{"formula": "Na2IrF6", "sg": "P-31m", "xc": "HSE06", "calculated band gap Eg [eV]": 2.1}
{"formula": "trigonal Pt2TeSe6", "sg": "P-31m, no. 162", "xc": "PBEsol", "formation energy per atom [eV/atom]": -0.2}
{"formula": "tetragonal ScTa2Ga4", "sg": "I4/mmm, no. 139", "xc": "HSE06", "calculated band gap Eg [eV]": 0.0}
{"formula": "tetragonal UFe4Si4", "sg": "I4/m, no. 87", "case": "+3.6% biaxial strain parallel to (001)", "xc": "PBEsol", "remark": "not the ground state", "atomic volume [Å^3/atom]": 14}
{"formula": "trigonal AsS", "sg": "P-3m1, no. 164", "xc": "r²SCAN+D3(BJ)", "crystal density [g/cm^3]": 4.273, "⟨dNN⟩ [Å]": 2.514, "lattice constant a [Å]": 3.607, "c lattice constant [Å]": 22.14, "mean first-shell distance at the As site [Å]": 2.558, "expt.": "AsS (realgar, P21/c): density 3.59 g/cm³ (calculated from X-ray cell)"}
{"formula": "orthorhombic Ag2GeSTe2", "sg": "Cmc2_1, no. 36", "case": "[100] axis strained uniaxially by -0.8%", "xc": "PBEsol", "spectral reflectance at 589 nm [%]": 29.84, "refractive index at 589 nm": 2.905, "Im(ñ) at 589 nm": 1.146, "refractive index at 193 nm": 1.524, "Im(ñ) at 193 nm": 1.933}
{"formula": "NaLiSc2S4", "sg": "P3m1", "case": "-3% biaxial strain in the (0001) plane", "xc": "sX-LDA", "calculated band gap Eg [eV]": 1.9}
{"formula": "monoclinic InGaB2P4", "sg": "C2, no. 5", "case": "C2 ordered phase", "xc": "HSE06", "atomic volume [Å^3/atom]": 17}
{"formula": "Cr2TiVN4", "sg": "Cm", "xc": "PET-OMat-S (machine-learned potential)", "lowest ω_opt(Γ) (< 0 if imaginary) [1/cm]": 71.10}
{"formula": "orthorhombic Cd2AlNS2", "sg": "Cmc2_1, no. 36", "case": "lattice fixed to that of Zn2AlNS2", "xc": "GW (G0W0 from r²SCAN)", "calculated Eg^dir [eV]": 3.336}
{"formula": "LaInMgTeSe2", "sg": "Pm", "xc": "PBEsol", "formation energy per atom [eV/atom]": -1.1}
{"formula": "orthorhombic Y5ScFe2O2", "sg": "Amm2, no. 38", "xc": "PBEsol", "remark": "doubtful", "crystal density [g/cm^3]": 5.782, "⟨dNN⟩ [Å]": 2.412, "lattice constant a [Å]": 8.659, "lattice constant b [Å]": 3.540, "c lattice constant [Å]": 11.87, "mean distance between the iron site and the 8 closest atoms [Å]": 2.836}
{"formula": "La3Cu3Sb4", "sg": "I-43d", "case": "+1.5% biaxial strain in the (110) plane", "xc": "PBE0", "calculated band gap Eg [eV]": 1.1}
{"formula": "CsSnBr3", "sg": "P4/mbm", "xc": "r2SCAN", "absorption edge at α = 10 μm⁻¹ [eV]": 2.174, "spectral reflectance at 589 nm [%]": 20.18, "refractive index at 589 nm": 2.546, "Im(ñ) at 589 nm": 0.429, "refractive index at 193 nm": 1.515, "Im(ñ) at 193 nm": 0.563}
{"formula": "rhombohedral Sr4N2FBr", "sg": "R-3m, no. 166", "xc": "HSE06", "lattice constant a [Å]": 3.853, "c lattice constant [Å]": 40.58, "crystal density [g/cm^3]": 4.558, "⟨dNN⟩ [Å]": 2.706}
{"formula": "orthorhombic Hf3NbCN3", "sg": "Amm2, no. 38", "case": "-1.5% biaxial strain parallel to (001)", "xc": "MS-PBEl", "calculated band gap Eg [eV]": 0.0}